Calculated properties

| crystal | system | theory | remark | nuclear quadrupole coupling constant C_Q of ¹⁷O [MHz] |
|---|---|---|---|---|
| amorphous In-Ga-Zn oxide (In:Ga:Zn = 1:2:1) | O atom (bonded to 2 In and 1 Zn; to 1 In, 1 Ga and 1 Zn without the defect; 2.91 Å from the defect) at an O vacancy holding one H (charge -1; as H on metal; the missing O was bonded to 1 In, 2 Ga and 1 Zn; nearest metals Zn at 1.8 Å, In at 2.2 Å, Ga at 2.4 Å, Ga at 3.1 Å and Zn at 3.4 Å) | LAK on r2SCAN geometries | such values missed their lab check; a learned potential made the glass; it may ionize in a larger cell; metals trap two of the electrons, and in HSE06 such forms are almost never as stable as charge +1 | 2.91 |
| amorphous In-Zn oxide (In:Zn = 1:2) | O atom (bonded to 1 In and 3 Zn; 3.67 Å from the defect) at an O vacancy (charge +2; the missing O was bonded to 3 In and 2 Zn; nearest metals Zn at 2.2 Å, In at 2.4 Å, In at 2.4 Å, Zn at 2.4 Å and In at 2.6 Å) | HSE06 on r2SCAN geometries | such values missed their lab check; a learned potential made the glass | 2.27 |